According to DFT (LDA), hexagonal SnMn3Ge2 (space group #191) has a bulk modulus of 153 GPa.

According to DFT-r2SCAN, tetragonal W5P4 (space group #87) has a density of states N(E) averaged over approximately E_F ± 0.2 eV of 0.309 states/eV per atom.

According to r²SCAN+rVV10, NbMoCN (space group P3m1) has a density of states N(E) averaged over approximately E_F ± 0.2 eV of 0.376 states/eV per atom.

According to MACE-MPA-0 (machine-learned potential), hexagonal Zr6GeBi2 (space group #190) has a polycrystalline shear wave velocity of 2.460 km s⁻¹ and a Debye temperature from elastic wave velocities of 289.1 K.

According to HSE12s, orthorhombic NiTiHf (space group #62) has a volume per atom of 16.5 Å³ per atom.

According to OFR2, cubic In7Ti (space group #225) has a volume per atom of 23.0 Å³ per atom.

At the DFT-HSE06 level, Sr3Mg2P4 (space group C2/m) (+2% biaxial strain in the (100) plane) shows a calculated lowest direct bandgap of 0.581 eV.

At the vdW-DF-cx level, orthorhombic NiZrAs (space group #63) (remark: doubtful: it includes the strain energy of another functional's geometry) shows a formation energy of -0.54 eV/atom.